First-principles data

With rev-vdW-DF2, we obtain for PF2O adsorbed on the Pt(111) surface a shortest adsorbate-to-substrate O–Pt bond distance of 2.19 Å, a shortest adsorbate-to-substrate P–Pt bond distance of 2.20 Å, an O–P bond length in the adsorbate of 1.53 Å and a P–F bond length in the adsorbate of 1.57 Å.